| crystal | space group | case | method | remark | surface energy per unit area [J/m²] |
|---|---|---|---|---|---|
| LaNiGeN(100) | P4/nmm | 5.7 Å film | optB88-vdW | doubtful: it includes the strain energy of another functional's geometry | 1.57 |
| CaPtH₄(110) | Immm | 12.0 Å film | TM | doubtful: it includes the strain energy of another functional's geometry | 0.47 |
| Hf₃NbCN₂(100) | Imm2 | 11.1 Å film | MACE-MPA-0 (machine-learned potential) | - | 1.65 |
| WCo₂Ni(100) | I4̄m2 | 5.3 Å film | optPBE-vdW | doubtful: it includes the strain energy of another functional's geometry | 3.07 |
| Sc₅GeTe₄(100) | I4/m | 9.1 Å film | PET-MAD-S 1.6 (machine-learned potential) | - | 0.82 |
| TiPd₅Cu₂(100) | I4/mmm | 7.9 Å film | PET-MAD-S 1.6 (machine-learned potential) | - | 1.87 |
| PdAu₂Sn₆(100) | C2/m | 15.1 Å film | PBEsol | - | 0.76 |
| Fe₈Al₂Si(001) | C2/m | 10.6 Å film | r2SCAN | doubtful: it includes the strain energy of another functional's geometry | 2.27 |
| Cs2TeCl4I2 | I4/mmm | (101) surface, 18.8 Å film | PET-OMat-S (machine-learned potential) | - | 0.02 |
| Co₂AgCu(112̄0) | R3m | 7.8 Å film | r2SCAN+rVV10 | doubtful: it includes the strain energy of another functional's geometry | 1.78 |
| La₅Ag₄Sn(101) | P4/mmm | 14.6 Å film | vdW-DF3-opt1 | doubtful: it includes the strain energy of another functional's geometry | 1.09 |
| Ti₂In₃(110) | P4/m | 9.5 Å film | mBEEF | doubtful: it includes the strain energy of another functional's geometry | 1.28 |